First-principles data

## IrHf6N4 (space group #63)
HSE results
calculated band gap: 0.00 eV

## K3Pa3PuSe8 (space group R-3m)
r2SCAN+rVV10 results
calculated band gap: 0.00 eV

## AgLuCaS3 (space group #12)
HSE results
calculated band gap: 1.66 eV

## RhMoNb4 (space group #10)
r²SCAN results
calculated band gap: 0.00 eV

## ZrAg2Se3 (space group #1)
HSE results
calculated band gap: 1.44 eV

## Ce2CaRb2Se6 (space group #12)
HSE results
calculated band gap: 2.06 eV

## MoDySr2O6 (space group #14)
HSE results
remark: 4f levels left out
calculated band gap: 1.21 eV

## PdRhNi (space group #25)
r²SCAN results
calculated band gap: 0.00 eV

## Au13Cu3 (space group #38)
r²SCAN results
calculated band gap: 0.00 eV

## NpCa2Rb2O6 (space group #12)
HSE results
calculated band gap: 4.30 eV

## NbNpTlO6 (space group #163)
r²SCAN results
calculated band gap: 1.62 eV

## mozartite CaMnSiO5H
r2SCAN+U results
calculated band gap: 1.41 eV

## PuMgPb2O6 (space group #14)
r2SCAN+U results
calculated band gap: 1.07 eV

## Ba2Pd2Sn (space group C2/c)
HSE results
calculated band gap: 0.00 eV

## Zn2Ru4FeGe (space group #123)
HSE results
calculated band gap: 0.00 eV

## Pb3Pt2PdCe2Ca (space group #38)
r²SCAN results
calculated band gap: 0.00 eV

## TlH2I3 (space group C2/c)
r2SCAN+rVV10 results
calculated band gap: 3.22 eV

## Zr2CoRhAs2 (space group Pm)
HSE results
calculated band gap: 1.42 eV

## C28H36N2O4S2 (space group #2)
HSE results
calculated band gap: 2.81 eV

## Rb2ReOCl5 (space group I4mm)
HSE results
calculated band gap: 2.15 eV

## UCrTl2Cl8 (space group #2)
HSE results
calculated band gap: 2.52 eV

## Cs2S (space group Pnma)
HSE results
calculated band gap: 3.26 eV

## Np3PaLi3S8 (space group #166)
r²SCAN results
calculated band gap: 0.30 eV

## W3MoSe6S2 (space group P3m1)
HSE results
calculated band gap: 0.95 eV

## AmLiRb2Br6 (space group #225)
HSE results
calculated band gap: 2.44 eV

## Ni3Ge2O9H4 (space group #157)
HSE results
calculated band gap: 3.15 eV

## SnPbTeO6 (space group #163)
r²SCAN results
calculated band gap: 2.50 eV

## CeP2 (space group #9)
HSE results
calculated band gap: 0.98 eV

## Bi2PbCaO6 (space group #146)
HSE results
calculated band gap: 3.44 eV

## Pa2MnTl2S6 (space group #12)
HSE results
calculated band gap: 1.60 eV

## RuRhF6 (space group #149)
HSE results
calculated band gap: 2.50 eV

## NiMg5O6 (space group #12)
GW (G0W0 from r2SCAN) results
calculated band gap: 6.00 eV